Computed values

When the band of the umbrella of CH3 bonded to O (3 modes per cell) at the reacting site after the step O-H* + Si(nPr)(OMe)3 → O-Si(OMe)3* + C3H8 on amorphous SiO<sub>2</sub> with 4.1 OH/nm² (supercell cross-section 1.5 nm²) is calculated with PBEsol (remark: not checked against measurements; one small patch, and a learned potential made the glass; the product may have lower forms), the infrared intensity per cell for polarization perpendicular to the surface is 3.5 km/mol.